Simulation summary

## reaction Cu(hfac)(vtms)* → Cu(hfac)* + vtms* on Al-terminated θ-CuAl2(001) precovered with 5.5 C2H5 per nm², 1.83 nm² cell, hfac: hexafluoroacetylacetonate, vtms: vinyltrimethylsilane, SiC5H12
r²SCAN+rVV10//rev-vdW-DF2 results
remark: the same calculation in rev-vdW-DF2 missed its lab check on clean surfaces' barriers; the surface itself rearranges; no saddle was found on the path
highest energy on the proposed pathway, relative to the vapor-phase reactant: 0.38 eV

## the reaction Al(CH3CH(CH2)CH3)2(iPr-amd)* → Al(CH3CH(CH2)CH3)2* + iPr-amd* on Al/Cu-terminated η2-CuAl(001) (axes b < c < a), iPr-amd: N,N'-diisopropylacetamidinate
RPBE//rev-vdW-DF2 results
remark: no saddle, as the path falls straight to the products; the top lies below the separated reactants or products
highest energy on the proposed pathway, relative to the vapor-phase reactant: 1.11 eV

## decomposition of surface-bound Ir(CH₂CHCH₂)(CO)₃ to surface-bound Ir(CH₂CHCH)(CO)₃ and H on Ir(211) with 7.7 coadsorbed NH per nm², in-plane cell area 1.82 nm²
r²SCAN+rVV10//rev-vdW-DF2 results
remark: the same calculation in rev-vdW-DF2 missed its lab check on clean surfaces' barriers; the barrier may be far too high, as the path may not begin at the reactant's lowest pose; the barrier may be far too high, as the top wasn't joined to the reactant; no saddle, as the path falls straight to the products; further bonds break past the saddle
highest energy on the proposed pathway, relative to the vapor-phase reactant: -2.72 eV

## the reaction Ru(dmbd)(CO)3* → Ru(dmbd)(CO)2* + CO* on Ru(10-15) precovered with 5.9 NH per nm², 1.69 nm² cell, dmbd: 2,3-dimethylbutadiene
RPBE//rev-vdW-DF2 results
remark: the barrier may be far too high, as the path may not begin at the reactant's lowest pose; the layer rearranges into a higher form than its reference, and a lower one may exist; the search may have missed a lower arrangement of the layer; the barrier may be far too high, as the top wasn't joined to the reactant; no saddle, as the path falls straight to the products
highest energy on the proposed pathway, relative to the vapor-phase reactant: -0.14 eV